Compound & Symmetry & System & Theory & Remark & Result & experimental value \\
\hline
PdSnSe$_{4}$ & P2/m, no. 10 & isolated sheet, 2L & r2SCAN+rVV10 & - & ionization energy 5.8 eV & - \\
Sr2InSn & Fm-3m & (110) surface, 8.5 Å film & vdW-DF-cx & - & density of states within about 0.2 eV of the Fermi level 0.638 states/eV per atom & - \\
Ni$_{5}$Ge$_{2}$ & Cccm, no. 66 & Ni$_{\mathrm{Ge}}^{×}$, 28-atom simulation cell & vdW-DF2 & - & density of states within about 0.4 eV of the Fermi level 0.914 states/eV per atom & - \\
Mg2Cd3Te5 & I-4m2 & (100) surface, 6.9 Å film & PBEsol+D3(BJ) & - & electron affinity 3.5 eV & - \\
TiBi2 & Fddd & - & PET-OMat-S (machine-learned potential) & - & lowest optical phonon at the zone centre (negative if imaginary) 45.53 cm⁻¹ & - \\
RbMnO$_{2}$ & P$\bar{1}$, no. 2 & - & HISS & not the ground state & theoretical widest gap near the Fermi level 3.859 eV; theoretical gap between filled and empty levels 3.859 eV; largest spin moment on one atom 3.457 μB & - \\
Rh$_{2}$B & Pnnm, no. 58 & (001)-oriented surface, 4.7 Å thick film & PBEsol+DMFT & - & largest lasting moment of a d shell in the paramagnet 0.321 μB; largest instantaneous moment of a d shell 1.290 μB; mass enhancement of the quasiparticles 1.472 & - \\
ordered In$_{0.5}$Al$_{0.5}$N & Pmm2, no. 25 & - & DD-RSH-CAM & - & theoretical widest gap near the Fermi level 2.144 eV; theoretical gap between filled and empty levels 2.144 eV & In0.5Al0.5N (alloy, wurtzite, P63mc): optical gap 2.56 eV (film, sputtered on sapphire, degenerate n-type 10^20-10^21 cm-3, Burstein-Moss shifted) \\